Computed values

alpha-quartz-type BeF2 was studied in r2SCAN+U, where its net magnetization equals 0.0 μB/atom.
GaMo4Se8 [#160] was studied in DFT (PBE), where its net magnetization equals 0.1 μB/atom.
Within DFT (PBE), Cs3CdBr5 [I4/mcm] is found to have a net magnetization of 0.0 μB/atom.
Ba2PbBiO6 [#225] was studied in DFT (r2SCAN), where its net magnetization equals 0.0 μB/atom.
Within DFT (r2SCAN), Sc3GaC [Cmcm] is found to have a net magnetization of 0.2 μB/atom.
Rb2Mn3S4 [#8] was studied in DFT (r2SCAN), where its net magnetization equals 0.0 μB/atom.
Within DFT (PBE), La3Ir5Si [P-3m1] is found to have a net magnetization of 0.0 μB/atom.
Within DFT (PBE), PbNb2S3 [#187] is found to have a net magnetization of 0.0 μB/atom.